CdV2O6 [C2/m, monoclinic], (010) surface plane, 5.4 Å film by GGA-PBEsol => ionization potential 7.61 eV
HgZn4Se4Te [Imm2, orthorhombic], (100) surface plane, 8.4 Å film by r2SCAN+D4 => ionization potential 5.67 eV
GeTe, (11-20) film, about 8 Å thick by LDA => ionization potential 5.10 eV
Sc2Ge2S5 [P-3m1, trigonal], free-standing 2D crystal, 1 layer by rev-vdW-DF2 => ionization potential 6.24 eV
Bi2O2Se [I4/mmm, tetragonal], (101) surface plane, 11.2 Å film by LDA => ionization potential 4.86 eV; vs expt.: Bi2O2Se (I4/mmm): ionisation energy 5.1 eV (n-type, valence band level)
SnSiO4, (010)-oriented slab, about 9 Å thick ({100} on the underlying tetragonal axes), with S for the outermost O by GGA-PBEsol => ionization potential 5.51 eV
InAlSb2 [R3m], (11-20) surface, 9.1 Å film by GGA-PBE => ionization potential 4.74 eV
MoSeTe [P6_3mc, hexagonal], free-standing 2D crystal, 3 layers by rev-vdW-DF2 (remark: doubtful) => ionization potential 5.73 eV
ZrSiO4, (001)-oriented slab, about 8 Å thick, with S for the outermost O by LDA => ionization potential 6.10 eV
GaAs, (110) surface plane, 8.2 Å film by GGA-PBE => ionization potential 4.98 eV; vs expt.: ionisation energy 5.56 eV (single crystal, (110) face, cleaved surface, photoelectric yield)
MgS, (001)-oriented slab, about 10 Å thick, with Sr for the outermost Mg by GGA-PBE => ionization potential 4.47 eV
ZnO, (10-10)-oriented slab, about 11 Å thick by GGA-PBEsol => ionization potential 5.89 eV